DFT results

With r²SCAN, we obtain for Sc2MnZnC (#123) a shear modulus G of 83.4 GPa, a modulus of elasticity of 198 GPa, a ν of 0.19, a calculated density of 4.64 g/cm³, a bulk modulus −V(∂P/∂V) of 106 GPa and an elastic anisotropy index Aᵁ of 0.24. With r2SCAN+U, we obtain for CrMoO4 (Cmmm) a shear modulus G of 121 GPa, a modulus of elasticity of 311 GPa, a ν of 0.28, a calculated density of 5.54 g/cm³, a bulk modulus −V(∂P/∂V) of 238 GPa and an elastic anisotropy index Aᵁ of 1.4. With r²SCAN, we obtain for Zr3NiPtCuAl3 (#174) a shear modulus G of 71.4 GPa, a modulus of elasticity of 184 GPa, a ν of 0.29, a calculated density of 7.43 g/cm³, a bulk modulus −V(∂P/∂V) of 148 GPa and an elastic anisotropy index Aᵁ of 0.70. Calculations on TbBS3 (Pna21) with r²SCAN yield a shear modulus G of 31.2 GPa, a modulus of elasticity of 80.0 GPa, a ν of 0.28, a calculated density of 4.58 g/cm³, a bulk modulus −V(∂P/∂V) of 61.2 GPa and an elastic anisotropy index Aᵁ of 0.69. With r2SCAN+rVV10, we obtain for C36H34N2NiO6 (P-1) a shear modulus G of 7.4 GPa, a modulus of elasticity of 19.0 GPa, a ν of 0.29, a calculated density of 1.45 g/cm³, a bulk modulus −V(∂P/∂V) of 13.0 GPa and an elastic anisotropy index Aᵁ of 5.0. With r2SCAN+rVV10, we obtain for Rb2MgBr4 (#139) a shear modulus G of 9.0 GPa, a modulus of elasticity of 23.6 GPa, a ν of 0.31, a calculated density of 3.66 g/cm³, a bulk modulus −V(∂P/∂V) of 21.3 GPa and an elastic anisotropy index Aᵁ of 1.7. With r²SCAN, we obtain for YZnGa (#194) a shear modulus G of 62.5 GPa, a modulus of elasticity of 149 GPa, a ν of 0.19, a calculated density of 6.17 g/cm³, a bulk modulus −V(∂P/∂V) of 77.4 GPa and an elastic anisotropy index Aᵁ of 0.47. With r²SCAN, we obtain for holmium monosilicate (#14) a shear modulus G of 64.3 GPa, a modulus of elasticity of 169 GPa, a ν of 0.32, a calculated density of 7.41 g/cm³, a bulk modulus −V(∂P/∂V) of 152 GPa and an elastic anisotropy index Aᵁ of 0.49.